Calculated properties

Task: estimate the r2SCAN+rVV10 result for ClFO$_{3}$Si$_{2}$ in P3, trigonal.
Answer: frequency of the lowest-lying optic mode at the zone centre 13 cm⁻¹ and maximum zone-center phonon frequency with LO-TO splitting 1216 cm⁻¹

Task: estimate the r2SCAN result for Mg3NiO4 in Pm-3m.
Answer: largest local moment 1.55 Bohr magnetons, J$_{s}$ 0.00 T and min(E$_{non}$-FM) − E$_{FM}$ -211 meV per magnetic atom

Q: What does PBE give for ZnMn2O4 in Imma?
A: The ΔE$_{f}$ is -1.53 eV per atom.
Measurements on ZnMn2O4 (hetaerolite, I41/amd) find a formation enthalpy of -1337 kJ/mol, or -1.9796 eV/atom (298.15 K).

Q: What does r2SCAN+rVV10 give for Fe$_{2}$RbS$_{3}$ in Cmcm, orthorhombic?
A: The net magnetic moment μ is 0.00 Bohr magnetons per atom.